DFT results

Fr3TeSe in P3, Sb substituting for Se, 1 in 6 by PBEsol => a-axis lattice constant 9.780 Å, lattice parameter c 5.874 Å, average distance from the dopant atom to the nearest neighboring atom 2.593 Å, volume change per atom 1.196 %